First-principles data

Calculations on orthorhombic Cs2Hg3S4 (Ibam) with revPBE+D3 yield an E_f of -0.6 eV/atom.